Computed values

Sc3GaAlN5 in R3m, #160
functional: HSE06
volume: 13.0 Å³/atom

InGa3P2Sb2 in Pm, #6, -3% [100] uniaxial strain
functional: HSE06
volume: 25.2 Å³/atom

RhAuNi2Ge2 in P4mm
functional: r2SCAN
volume: 13.7 Å³/atom

21R-silicon carbide, +2.4% [1-100] uniaxial strain
functional: DSH
calculated band gap: 2.82 eV
measured: unstrained SiC (21R, R3m): band gap 2.86 eV (4.2 K, indirect, exciton gap (exciton binding energy not added))